Simulation summary

4H-SiC (P63mc), O on C's site next to interstitial O, 4H polytype, charge +1, spin 1/2, on the hexagonal site of C, about Cs symmetry, nucleus: Si with 3 C at 1.87 to 1.89 Å, with the most spin / DD-PBE0 on HSE06 geometries (remark: this charge is never the stable one) / atomic spin population (Voronoi partitioning) 0.452 electrons
wurtzite GaN (#186), Ni interstitial (Ni_i), charge +1, spin 1/2, about Cs symmetry, nucleus: Ni with 3 N at 1.92 to 1.98 Å and 6 Ga at 2.31 to 2.46 Å, part of the defect and with the most spin / DD-PBE0 on HSE06 geometries / atomic spin population (Voronoi partitioning) 0.836 electrons
c-Si, Cu substitutional (Cu_Si), charge -2, spin 1/2, about Cs symmetry, nucleus: Si with 1 Cu at 2.31 Å and 3 Si at 2.34 to 2.37 Å, with the most spin / DD-PBE0 on HSE06 geometries / atomic spin population (Voronoi partitioning) 0.206 electrons
monoclinic HfO2 (#14), N interstitial (N_i), charge 0, spin 1/2, about C1 symmetry, nucleus: Hf with 7 O at 2.09 to 2.29 Å and 1 N at 2.19 Å, 2.19 Å from the atom with the most spin / PBEsol on HSE06 geometries / atomic spin population (Voronoi partitioning) 0.000 electrons
zinc-blende GaAs (#216), As monovacancy (V_As), charge +2, spin 1/2, about C3v symmetry, nucleus: Ga with 4 As at 2.45 to 2.48 Å, 3.82 Å from the atom with the most spin, mean of 3 alike / DD-PBE0 on HSE06 geometries (remark: this charge is never the stable one) / atomic spin population (Voronoi partitioning) 0.007 electrons
monoclinic ZrO2 (P21/c), Cl on O's site, charge 0, spin 1/2, on the O site with 3 Zr at a mean 2.09 Å, about C1 symmetry, nucleus: Zr with 7 O at 2.06 to 2.28 Å, 3.12 Å from the atom with the most spin / r2SCAN on HSE06 geometries / atomic spin population (Voronoi partitioning) 0.167 electrons
cassiterite (SnO2), O monovacancy (V_O), charge +1, spin 1/2, about C2v symmetry, nucleus: Sn with 6 O at 2.05 to 2.09 Å, 3.7 Å from the atom with the most spin, mean of 4 alike / DD-PBE0 on HSE06 geometries / atomic spin population (Voronoi partitioning) 0.004 electrons
α-quartz SiO2 (P3221), interstitial F, charge 0, spin 1/2, about C1 symmetry, nucleus: Si with 4 O at 1.59 to 1.62 Å, 3.63 Å from the atom with the most spin / r2SCAN on HSE06 geometries / atomic spin population (Voronoi partitioning) 0.006 electrons
β-Si3N4 (#176), Si–vacancy defect pair (Si_N–V_N), charge +1, spin 1/2, on the N site with 3 Si at a mean 1.73 Å and the N site with 3 Si at a mean 1.74 Å, about C1 symmetry, nucleus: Si with 1 N at 1.94 Å and 3 Si at 2.17 to 2.22 Å, part of the defect, 3.6 Å from the atom with the most spin / PBEsol on HSE06 geometries / atomic spin population (Voronoi partitioning) 0.011 electrons
bixbyite In2O3, Cu atom occupying an In lattice site (Cu_In), charge 0, spin 1, on the In site with 6 O at a mean 2.18 Å, about S6 symmetry, nucleus: In with 6 O at 2.13 to 2.24 Å, 3.81 Å from the atom with the most spin, mean of 6 alike / DD-PBE0 on HSE06 geometries / atomic spin population (Voronoi partitioning) 0.001 electrons
rutile (TiO2), Fe atom occupying a Ti lattice site (Fe_Ti), charge +2, spin 2, about Cs symmetry, nucleus: Fe with 6 O at 1.76 to 1.91 Å, part of the defect and with the most spin / HSE06 / atomic spin population (Voronoi partitioning) 2.540 electrons / s-projected spin magnetization within the atom's PAW sphere 0.008 electrons / p-projected spin magnetization within the atom's PAW sphere 0.015 electrons / d contribution to the site's PAW-sphere spin magnetisation 2.492 electrons
sinoite (Si2N2O), Cu atom occupying a Si lattice site (Cu_Si), charge -2, spin 1/2, about C1 symmetry, nucleus: Si with 1 O at 1.57 Å and 3 N at 1.74 to 1.75 Å, 3.02 Å from the atom with the most spin / HSE06 / atomic spin population (Voronoi partitioning) 0.004 electrons / s-projected spin magnetization within the atom's PAW sphere 0.001 electrons / p-projected spin magnetization within the atom's PAW sphere 0.002 electrons / d contribution to the site's PAW-sphere spin magnetisation 0.002 electrons
hexagonal La2O3, H–H defect pair (H_i–H_i), charge -1, spin 1/2, about C2 symmetry, nucleus: La with 7 O at 2.35 to 2.87 Å and 1 H at 2.66 Å, 4.78 Å from the atom with the most spin, mean of 2 alike / r2SCAN on HSE06 geometries (remark: this charge is never the stable one) / atomic spin population (Voronoi partitioning) 0.004 electrons